Simulation summary

[RPBE] Ag interface diffusion at the Cu(111) ∥ α-quartz SiO2(0001) CSL interface (O-terminated), near-coincidence 4:1 cell, rotated through 0°, SiO2 layer under 2.8% and 2.8% in-plane strain (remark: the same calculation in r2SCAN missed its lab check; an idealized interface): Ag_Cu–V_Cu pair migration barrier along [-101] = 0.92 eV, Ag_Cu–V_Cu pair migration barrier along [1-21] = 0.92 eV, Em of the Ag interstitial/interstitialcy along [-101] = 1.56 eV, Em of the Ag interstitial/interstitialcy along [1-21] = 1.56 eV